Calculated properties

We ran HSE06 on MgTlInSnS4 (I222) and found that its mean distance from In to its 10 nearest neighbours is 3.365 Å.